First-principles data

Rh₂B(001) surface (space group Pnnm), 4.7 Å film by PBEsol -> work function φ 5.17 eV
CaLaPd₄Ga₂(11-20) surface (space group P-6m2), 8.7 Å film by r²SCAN -> mean NN distance 2.649 Å, separation of the film's two opposite outermost atomic planes 6.850 Å, minimum atomic pair distance r_min 2.537 Å
MgMnIn4S8 (space group R3m) by HSE06 (remark: not the ground state) -> theoretical largest gap near EF 1.043 eV, theoretical energy separation between the highest filled and lowest empty states 1.043 eV, maximum local spin moment 4.547 Bohr magnetons
SrRh2O6 (space group P-31m), (11-20) surface, 10.4 Å film by HSE06 (remark: doubtful: the cells may be in different spin or electronic states, so their differences needn't come from the stated change) -> electron affinity 5.60 eV
MnCu₂Zn₆(010) surface (space group C2/m), 3.8 Å film by r²SCAN (remark: not the ground state) -> net magnetization 0.48 μB per atom
LaYNi2Ge4 (space group Amm2) by SevenNet-0 (machine-learned potential) -> wavenumber of the lowest-lying optical phonon at the Brillouin zone centre (negative if imaginary) 17.61 cm⁻¹
antiperovskite MgCo3C (space group Pm-3m), Li substituting for Mg, 1 in 8 by r²SCAN -> average DOS within approximately ±0.4 eV of the Fermi level 0.576 states/eV per atom, spin polarization around the Fermi energy -7.93 %, maximum local spin moment 0.986 Bohr magnetons
Y₄AgAl₃(110) surface (space group P4/mmm), 7.5 Å film by EV93 -> average DOS within approximately ±0.2 eV of the Fermi level 1.037 states/eV per atom